Crystal & Space group & Method & Correction by diffusion Monte Carlo to the cohesive energy [eV per atom] \\
\hline
Be₂SiC₂ & P-4m2 & diffusion Monte Carlo on cohesion (with LDA's fixed nodes, against r2SCAN) & -0.19 \\